With r2SCAN with HSE06 band edges, we obtain for an Au<sub>3</sub>Cu/AlGaAs<sub>2</sub>(001) stack (remark: this method failed its lab check) an n-type barrier height of 1.08 eV and a p-type barrier height of 0.65 eV.
Calculations on P63/mmc Ti3Al(10-10) on Cmcm ZrSi2(001) with r2SCAN+rVV10 yield a separation work of 3.69 J m-2, a minimum atom–atom distance between film and substrate of 2.51 angstrom and a Φ(Ti<sub>3</sub>Al) − Φ(ZrSi<sub>2</sub>) of -0.78 eV.
With HSE06 + spin-orbit coupling, we obtain for the Ge<sub>0.1875</sub>Si<sub>0.8125</sub>/Ge<sub>0.0625</sub>Si<sub>0.9375</sub> heterojunction on Si(001) a conduction band lineup (Ge0.0625Si0.9375 measured from Ge0.1875Si0.8125) of -0.039 eV, a valence band lineup (Ge0.1875Si0.8125 measured from Ge0.0625Si0.9375) of 0.131 eV, a calculated E<sub>g</sub>(Ge0.1875Si0.8125) of 0.980 eV and a calculated E<sub>g</sub>(Ge0.0625Si0.9375) of 1.073 eV.
Calculations on LaTaO<sub>4</sub>(100) with a Fe<sub>3</sub>Si(110) overlayer with r2SCAN+rVV10 yield a minimum atom–atom distance between film and substrate of 1.96 angstrom and an interface dipole of 2.17 eV.